1. Mg₂GeZnO₄ (space group P4mm, #99): DFT-PBEsol density ρ 4.644 g/cc, mean nearest-neighbor separation 2.080 Å, lattice parameter a 2.977 Å, c 10.11 Å, avg. NN distance at the Ge site (6 neighbors) 2.332 Å